rev-vdW-DF2 run on hydroxylated α-cristobalite SiO2(101) (single silanols, 4.9 OH/nm²), band of the antisymmetric Si-O stretch of O bonded to C and Si (mixed with the skeletal bend at Si bonded to C and three O; one mode per cell) at the reacting site after the step O-H* + SiPh(OMe)3 → O-SiPh(OMe)2* + MeOH, supercell cross-section 1.6 nm² (remark: such values missed their lab check in r2SCAN+rVV10; the product may have lower forms) finished: ω_harm = 778 cm^-1
PBEsol run on (0001) surface of β-Si3N4 bearing 6.0 NH2 and 6.0 NH per square nanometer, band of the twist of NH2 bonded to two Si (mixed with the Mo-N stretch of N bonded to Mo and Si; Si-N stretch of N bonded to Mo and Si; the lower in wavenumber of 2 such; one mode per cell) at the reacting site after the step N-MoF5* + N2H4 → N-MoF4(NHNH2)* + HF (earlier: MoF6 binds at N-H and loses F as HF; one surface proton had also moved), supercell cross-section 1.5 nm² (remark: such values missed their lab check in r2SCAN+rVV10; the product may have lower forms) finished: ω_harm = 1064 cm^-1
PBEsol run on Si(100)-(2×1):H,OH (one of each per dimer, OH at the same end of every dimer in a row), band of the antisymmetric C-H stretch of CH2 bonded to C and N (mixed with the antisymmetric C-H stretch of CH3 bonded to N; the higher in wavenumber of 2 such; one mode per cell) at the reacting site after the step O-H* + Hf(NEtMe)4 → O-Hf(NEtMe)3* + HNEtMe, supercell cross-section 1.2 nm² (remark: the product may have lower forms) finished: ω_harm = 2926 cm^-1
r2SCAN+rVV10 run on Ge(100)-(2×1), with one H on each dimer atom, loss peak (mostly the Ge-H stretch of GeH bonded to three Ge) in the infrared difference spectrum (after less before, reacting groups only, field normal to the surface, 20 cm-1 line width) of the step Ge-H* + Hf(NMe2)4 → Ge-Hf(NMe2)3* + HNMe2, 1.3 nm² cell (remark: the product may have lower forms) finished: ω_harm = 2063 cm^-1
RPBE at r2SCAN's lattice run on monoclinic Ga2O3, substitutional hafnium impurity at the gallium site complexed with a substitutional nitrogen impurity at the oxygen site (Hf_Ga–N_O), charge 0, at a 4-fold site of O and a 6-fold site of Ga, C1 symmetry, local vibrational mode: the only one, mainly a stretch of Ga-N (remark: its lab check passed, but had no case like this; may lie within the host's longitudinal optical band) finished: harmonic vibrational wavenumber = 830 cm^-1
r²SCAN run on wurtzite GaN in P63mc, interstitial H next to interstitial N, charge 0, C1 symmetry, local vibrational mode: the 2nd highest of 8, a bend or wag of H across its bond to N finished: harmonic vibrational wavenumber = 1464 cm^-1, harmonic LVM frequency (defect nitrogen as ¹⁵N instead of ¹⁴N) = 1462 cm^-1, harmonic wavenumber after ¹⁴N → ¹⁵N isotope substitution at an N site 1.02 Å from the defect H atom = 1462 cm^-1
r2SCAN+rVV10 run on (0001) surface of AlN with three quarters of the outermost aluminum atoms bonded to NH2 and the remainder to NH3, band of the wag of NH2 bonded to Al (mixed with the rock of NH2 bonded to Al; the 2nd highest in wavenumber of 3 such; 2 modes per cell), supercell cross-section 1.0 nm² (remark: the slab has an unscreened polarization field) finished: harmonic vibrational frequency (intensity-weighted average) = 706 cm^-1
ωB97X-D3(BJ) run on gaseous BF3, name: boron trifluoride finished: ω_harm (mode 1 of 6, numbered by increasing wavenumber) = 470 cm^-1, ω_harm (mode 2 of 6, numbered by increasing wavenumber) = 473 cm^-1, ω_harm (mode 3 of 6, numbered by increasing wavenumber) = 689 cm^-1, ω_harm (mode 4 of 6, numbered by increasing wavenumber) = 888 cm^-1, ω_harm (mode 5 of 6, numbered by increasing wavenumber) = 1470 cm^-1, ω_harm (mode 6 of 6, numbered by increasing wavenumber) = 1472 cm^-1